Simulation summary

Within r2SCAN+rVV10, a neutral Se-on-W antisite defect (SeW) (next to 6 Se) in WMoSe2Te2 [P3m1] (48 atoms/cell) is found to have a mean outward NN displacement Δr around the defect of 0.109 Å and a largest atomic shift in the host crystal of 0.167 Å.

A neutral Li-site vacancy (VLi) in ferroelectric lithium metatantalate (40 atoms/cell) was studied in DFT (PBEsol), where its mean outward NN displacement Δr around the defect equals 0.107 Å and its largest atomic shift in the host crystal equals 0.137 Å.

Within DFT (PBEsol), a neutral In-on-Ga antisite defect (InGa) in InGaNSb [R3m] (28 atoms/cell) is found to have a mean outward NN displacement Δr around the defect of 0.135 Å and a largest atomic shift in the host crystal of 0.176 Å.

Within rev-vdW-DF2, a neutral S vacancy (next to 3 Sn) in SnGeSSe [Pm] (32-atom cell) is found to have a mean outward NN displacement Δr around the defect of -0.301 Å and a largest atomic shift in the host crystal of 0.439 Å.

Within DFT (PBEsol), a neutral Al-site vacancy (VAl) (site 1 of 4) in InAl4Sb5 (indium aluminum antimonide) [Cm] (30 atoms/cell) is found to have a mean outward NN displacement Δr around the defect of -0.321 Å and a largest atomic shift in the host crystal of 0.358 Å.

A neutral Ni-site vacancy (VNi) (site 3 of 4) in RuNiSi (ruthenium nickel silicide) [Pm] (24 atoms/cell) was studied in DFT (PBEsol), where its mean outward NN displacement Δr around the defect equals 0.001 Å and its largest atomic shift in the host crystal equals 0.212 Å.

A neutral Ge-site vacancy (VGe) (14-fold site) in W2Ge3 (tungsten germanide) [I4/mmm] (25 atoms/cell) was studied in DFT (PBEsol), where its mean outward NN displacement Δr around the defect equals -0.019 Å and its largest atomic shift in the host crystal equals 0.215 Å.

A neutral Si-site vacancy (VSi) (site 2 of 2) in SnSi3O8 [C2] (24 atoms/cell) was studied in DFT (PBEsol), where its mean outward NN displacement Δr around the defect equals -0.222 Å and its largest atomic shift in the host crystal equals 0.585 Å.

Within r2SCAN meta-GGA, a neutral Ca vacancy in CaC2 [I4/mmm] (48-atom cell) is found to have a mean outward NN displacement Δr around the defect of 0.053 Å and a largest atomic shift in the host crystal of 0.125 Å.

A neutral Fe-site vacancy (VFe) in Mn-Fe compound MnFe [Pm-3m] (32 atoms/cell) was studied in DFT-LDA, where its mean outward NN displacement Δr around the defect equals -0.076 Å and its largest atomic shift in the host crystal equals 0.076 Å.

A neutral Al-site vacancy (VAl) (8-fold site) in Ru-Co-Ni-Al compound Ru4CoNiAl6 [Cmmm] (36 atoms/cell) was studied in DFT (PBEsol), where its mean outward NN displacement Δr around the defect equals -0.074 Å and its largest atomic shift in the host crystal equals 0.133 Å.

A neutral O vacancy (site 2 of 3) in SiO2 [Imma] (36-atom cell) was studied in DFT (PBE), where its mean outward NN displacement Δr around the defect equals -0.301 Å and its largest atomic shift in the host crystal equals 0.307 Å.